Cs2CaSe2 (space group Ibam, no. 72); r²SCAN+SOC; direction-averaged hole mass m_h (harmonic mean): 1.226 mₑ
Na4H4ClF7 (space group Cm, no. 8); LDA (remark: doubtful); direction-averaged hole mass m_h (harmonic mean): 5.532 mₑ
HfSnPtS6 (space group Cm); r²SCAN+D3(BJ) (remark: doubtful); direction-averaged hole mass m_h (harmonic mean): 1.215 mₑ
zirconium disulfide (ZrS2) (space group R-3m, no. 166); rVV10; direction-averaged hole mass m_h (harmonic mean): 0.768 mₑ